First-principles data

Crystal	Space group	Case	Functional	Remark	Result
(101)-oriented alpha-cristobalite SiO2 with 4.9 Q3 Si-OH surface sites per nm²	-	band of the C-C stretch of CH bonded to two C (mixed with the bend of CH bonded to two C; skeletal bend at Si bonded to C and three O; the 3rd highest in wavenumber of 4 such; one mode per cell) at the reacting site after the step O-H* + SiPh(OMe)3 → O-SiPh(OMe)2* + MeOH, cell area 1.6 nm²	rev-vdW-DF2	not checked against measurements; the product may have lower forms	infrared intensity (per cell, field normal to the surface) 1.1 km/mol
amorphous InGaZnO4 of low density (5.53 g/cm³)	-	H atom (neighbours Zn at 1.82 Å (which has 3 O), In at 1.90 Å (4 O); nearest O at 2.58 and 2.73 Å) at an O vacancy holding one H (charge +1; as H on metal; the missing O was bonded to 1 In, 1 Ga and 1 Zn; nearest metals Zn at 1.9 Å, In at 2.1 Å, Ga at 2.7 Å, Zn at 3.4 Å and Zn at 3.4 Å)	HSE06 on r2SCAN geometries	such values missed their lab check, which had only other elements; a learned potential made the glass; includes a lasting rearrangement of the glass	quadrupole coupling C_Q of ²H 0.051 MHz; field-gradient asymmetry η 0.24
the reaction BH2N(CH3)2* → N(CH3)2* + BH2* on Mo(111)	-	-	harmonic transition-state theory on RPBE//rev-vdW-DF2	-	log10 of the forward rate constant in s⁻¹ (200 °C) 9.3; log10 of the forward rate constant in s⁻¹ (300 °C) 10.0; log10 of the forward rate constant in s⁻¹ (400 °C) 10.6; log10 of the backward rate constant in s⁻¹ (300 °C, per site at unit coverages) 6.3; log10 of the reaction probability per collision from the gas (300 °C) -0.8
polar Pca2₁ orthorhombic HfO2	-	biaxial strain -2% in the (111) film plane, domain-wall-free switching through Pbcm with oxygen anions penetrating the cation planes	r2SCAN+rVV10	-	volume per cation site (at the transition state) 31.76 Å³; theoretical band gap (at the transition state) 4.99 eV
the reaction cyclo[C(CH(CH3)2)CHCC(CH3)(O)CHCH]* + O* → cyclo[C(CH(CH2)(CH3))CHCC(CH3)(O)CHCH]* + OH* on Ru(10-15)	-	-	harmonic transition-state theory on rev-vdW-DF2	this method missed its lab check on barriers	log10 of the forward rate constant in s⁻¹ (200 °C, per site at unit coverages) -1.0; log10 of the forward rate constant in s⁻¹ (300 °C, per site at unit coverages) 1.4; log10 of the forward rate constant in s⁻¹ (400 °C, per site at unit coverages) 3.0; log10 of the backward rate constant in s⁻¹ (300 °C, per site at unit coverages) 1.0
diamond cubic elemental silicon	Fd-3m	Cd_Si, charge 0, spin 1, about C3v symmetry, nucleus: Si with 4 Si at 2.35 to 2.36 Å, 3.71 Å from the atom with the most spin, mean of 3 alike	PBEsol on HSE06 geometries	the ground state is unsure; the isotropic part lacks core polarization	isotropic ²⁹Si hyperfine coupling a -5.00 MHz; axial ²⁹Si hyperfine coupling b (A∥ = a + 2b) -1.56 MHz
6-atom tungsten cluster on the (111) surface of copper	-	lowest total energy among the structures sampled, no cluster-surface reaction	r2SCAN+rVV10	this method missed its lab check; a larger cell may hold a lower, longer shape; rests on an intact structure that is metastable against reacting with the surface	binding energy per atom against isolated adatoms (positive if bound) 2.74 eV; energy to detach one atom as an isolated adatom 3.64 eV; energy per atom relative to the bulk metal 2.47 eV; binding energy per atom against free atoms (positive if bound) 5.88 eV; energy to split into adsorbed clusters of 4 and 2 atoms 3.70 eV; energy to split into adsorbed clusters of 3 and 3 atoms 3.00 eV